Computed values

Task: estimate the RPBE result for titanium chromium molybdenum nitride (Ti3CrMo2N6) (space group #174) (remark: doubtful: it includes the strain energy of another functional's geometry).
Answer: energy of mixing from TiMoN2 and TiCrN2 in the P-6 structure 2.313 meV/atom